Compound	Case	Theory	F_restoring on MoO at t = 95.3 fs [eV/Å]	F_restoring on MoO at t = 118.99 fs [eV/Å]	F_restoring on MoO at t = 144.76 fs [eV/Å]	F_restoring on MoO at t = 183.36 fs [eV/Å]	F_restoring on MoO at t = 220.67 fs [eV/Å]
monolayer of MoS2, then modified (S replaced by O: 2.9 per nm²)	recoil ejection of MoO from the surface, kick along the outward normal to the group MoO as a whole with ligands that it shared with its neighbours, which has 4 Mo-S, 1 Mo-O and 2 O-Mo bonds to the surface and whose Mo lies 1.66 Å below the highest atom, 1.40 nm² cell at 0 K, one trajectory after a recoil of 19.29 eV	r²SCAN molecular dynamics	5.34	0.42	2.68	-0.85	0.61